First-principles data

Compound, Symmetry, System, Theory, Surface energy σ [J/m²]
Na3LiSi2O6, P21, (100) surface, r2SCAN+rVV10, 1.1